First-principles data

Within r²SCAN+SOC, Na2RbCsSeTe (P4mm, tetragonal) is found to have an energy of mixing ΔE_mix (reference states: Rb2Na2SeTe and Cs2Na2SeTe, both in space group P4mm) of 0.950 meV per atom.